First-principles data

- Ti3ZnB4 in P-6m2, (0001) surface, slab: large: RPBE E_ads of CO (RPBE) -2.768 eV
- BaNiGe in Pnma, (010) surface: RPBE E_ads of CO (RPBE) -2.05 eV
- Mn6 Sm1 Sn6 (10-11) surface in P6/mmm, hexagonal: RPBE E_ads of CO (RPBE) -1.33 eV, E_ads of COOH (RPBE) -0.61 eV, RPBE adsorption energy difference (CO minus COOH) -0.71 eV
- NiGeSb in P21/c, (100) surface: RPBE E_ads of CO (RPBE) -0.81 eV, E_ads of COOH (RPBE) 0.02 eV, RPBE adsorption energy difference (CO minus COOH) -0.83 eV
- C2 Hf1 Ta1 (10-14) surface in R-3m, rhombohedral: RPBE E_ads of CO (RPBE) -0.54 eV
- Dy2 Pd2 Si3 (112) surface in Cmcm, orthorhombic: RPBE E_ads of CO (RPBE) -0.74 eV
- B4 La2 Rh5 (100) surface in Fmmm, orthorhombic, slab: large: RPBE E_ads of CO (RPBE) -1.878 eV
- In1 N2 Zr3 (10-10) surface in P63/mmc, hexagonal: RPBE E_ads of CO (RPBE) -1.298 eV